Nb2V5MnSiB4 in P4/mcc was studied in r²SCAN, where its largest site-resolved magnetic moment equals 1.27 Bohr magnetons, its μ0M equals 0.00 T, its magnitude of the spin polarisation of the Fermi-level density of states equals 0.00 % and its energy of the lowest non-ferromagnetic order relative to the ferromagnetic state equals -15 meV per magnetic atom. Ga2AgAs in C2 was studied in r2SCAN+rVV10, where its mass per unit volume equals 6.69 g/cm³, its E_compound − E_competing phases equals 43 meV/atom, its E_coh per atom equals 3.26 eV/atom and its density of states at the Fermi energy equals 0.16 per eV per atom.